First-principles data

At the MS-PBEl level, TaAu (P4/nmm) (on the lattice of TaPt) shows an average DOS within approximately ±0.2 eV of the Fermi level of 0.869 states/eV per atom and a mean Fermi speed of 3.124 10⁵ m/s.
According to HSE06 hybrid DFT, B2 TiRu (Pm-3m) (-4.5% uniaxial strain along [111]) has an average DOS within approximately ±0.2 eV of the Fermi level of 0.164 states/eV per atom, a mean Fermi speed of 8.447 10⁵ m/s, an energy difference ΔE with respect to the unstrained lattice of 29.64 meV atom⁻¹ and a longitudinal stress in uniaxial tension (+) or compression (−) of -15.50 GPa.
At the TM level, MnFeNiGa (F-43m) shows an average DOS within approximately ±0.2 eV of the Fermi level of 0.550 states/eV per atom, a mean Fermi speed of 1.878 10⁵ m/s, an electron spin polarization in an energy window around E_F of 86.93 % and a largest on-site spin moment of 2.786 Bohr magnetons.
At the OFR2 level, Mn2OsSi (Pmmm) (remark: doubtful) shows an average DOS within approximately ±0.2 eV of the Fermi level of 0.442 states/eV per atom, a mean Fermi speed of 2.882 10⁵ m/s, an electron spin polarization in an energy window around E_F of 92.86 % and a largest on-site spin moment of 2.852 Bohr magnetons.
At the r2SCAN meta-GGA level, Ag2PSe4 (I-42m) shows an average DOS within approximately ±0.2 eV of the Fermi level of 0.556 states/eV per atom.
At the DFT-LDA level, inverse Heusler Fe2CoSi (F-43m) (+1.5% biaxial strain in the (001) plane, other dimensions held) shows an average DOS within approximately ±0.2 eV of the Fermi level of 0.567 states/eV per atom, a mean Fermi speed of 3.199 10⁵ m/s, an electron spin polarization in an energy window around E_F of 10.27 %, a largest on-site spin moment of 2.489 Bohr magnetons, an energy difference ΔE with respect to the unstrained lattice of 7.616 meV atom⁻¹ and an average of the two in-plane principal stresses (tension taken as positive) of 7.837 GPa.
At the PBEsol+SOC level, TiTa4 (R-3m) ((0001) biaxial strain, ε = -3.6%) shows an average DOS within approximately ±0.2 eV of the Fermi level of 1.582 states/eV per atom.
According to optB88-vdW, Hf4RhZn (P4/mmm) ((001) biaxial strain, ε = +3%) has an average DOS within approximately ±0.2 eV of the Fermi level of 0.627 states/eV per atom.
At the MS1 level, GeSi6C (R3m) (at a pressure of 15 GPa) shows an average DOS within approximately ±0.2 eV of the Fermi level of 0.024 states/eV per atom.
At the GGA-PBEsol level, La2Zn2Sn (Immm) shows an average DOS within approximately ±0.2 eV of the Fermi level of 1.046 states/eV per atom, a polycrystalline shear modulus in the Voigt-Reuss-Hill approximation of 24.80 GPa, a polycrystalline Young's modulus (Hill) of 65.61 GPa, an unscreened plasma energy averaged over polarisation directions of 3.821 eV, a product of resistivity and electron mean free path, averaged over directions of 13.35 10⁻¹⁶ Ω m² and a Poisson's ratio ν_H in the Hill approximation of 0.323.
At the r2SCAN meta-GGA level, AgIn2 (Fm-3m) shows an average DOS within approximately ±0.2 eV of the Fermi level of 0.349 states/eV per atom, a mean Fermi speed of 13.03 10⁵ m/s, a polycrystalline shear modulus in the Voigt-Reuss-Hill approximation of 17.02 GPa, a polycrystalline Young's modulus (Hill) of 46.29 GPa, a single-crystal elastic constant C11 of 71.81 GPa and a single-crystal elastic constant C12 of 46.70 GPa.
At the r2SCAN meta-GGA level, Ta5W2 (R-3m) shows an average DOS within approximately ±0.2 eV of the Fermi level of 0.912 states/eV per atom.
According to HISS+SOC, Cu4SSeTe2 (P3m1) (+3% biaxial strain in the (10-10) plane) has an average DOS within approximately ±0.2 eV of the Fermi level of 0.550 states/eV per atom.
At the r2SCAN meta-GGA level, ZrRuNiZn (F-43m) shows an average DOS within approximately ±0.2 eV of the Fermi level of 0.261 states/eV per atom, a mean Fermi speed of 3.960 10⁵ m/s, an unscreened plasma energy averaged over polarisation directions of 2.467 eV and a product of resistivity and electron mean free path, averaged over directions of 37.38 10⁻¹⁶ Ω m².
According to SCAN+rVV10, In3Al2NAs4 (R3m) (cell parameters taken from In3Al2NP4) has an average DOS within approximately ±0.2 eV of the Fermi level of 0.049 states/eV per atom.
According to GGA-PBEsol, BaCdTe2 (I-4m2) (cell parameters taken from BaCuTe2) has an average DOS within approximately ±0.2 eV of the Fermi level of 0.173 states/eV per atom, a mean Fermi speed of 5.353 10⁵ m/s, an unscreened plasma energy averaged over polarisation directions of 2.268 eV, an in-plane Drude plasma frequency of 2.072 eV, a Drude plasma energy ħω_p along the c axis of 2.615 eV and a product of resistivity and electron mean free path, averaged over directions of 55.01 10⁻¹⁶ Ω m².
At the DFT-LDA level, WReS3Te (P3m1) shows an average DOS within approximately ±0.2 eV of the Fermi level of 0.384 states/eV per atom.
At the r2SCAN+SOC level, Zr2InN (P63/mmc) (-1.5% biaxial strain in the (0001) plane) shows an average DOS within approximately ±0.2 eV of the Fermi level of 0.382 states/eV per atom, an energy difference ΔE with respect to the unstrained lattice of 6.450 meV atom⁻¹ and an average of the two in-plane principal stresses (tension taken as positive) of -4.089 GPa.
At the SCAN level, MgVSn (P4/nmm) (at a pressure of 4 GPa) shows an average DOS within approximately ±0.2 eV of the Fermi level of 0.561 states/eV per atom.
At the WC level, ZrTe (P-6m2) shows an average DOS within approximately ±0.2 eV of the Fermi level of 0.169 states/eV per atom and a mean Fermi speed of 2.685 10⁵ m/s.
At the HSE06 hybrid DFT level, WRu (Pmma) (cell parameters taken from WPt) shows an average DOS within approximately ±0.2 eV of the Fermi level of 0.914 states/eV per atom and a mean Fermi speed of 4.100 10⁵ m/s.
At the HSEsol level, Pt8NiPd (P4/m) (+0.8% biaxial strain in the (001) plane) shows an average DOS within approximately ±0.2 eV of the Fermi level of 0.528 states/eV per atom, an electron spin polarization in an energy window around E_F of -29.57 % and a largest on-site spin moment of 1.435 Bohr magnetons.
At the LDA+U level, CaAl2GaSi (I4mm) (cell parameters taken from BaAl2GaSi) shows an average DOS within approximately ±0.2 eV of the Fermi level of 0.400 states/eV per atom.
According to LAK, TiVC2 (R-3m) has an average DOS within approximately ±0.2 eV of the Fermi level of 0.414 states/eV per atom and a mean Fermi speed of 4.291 10⁵ m/s.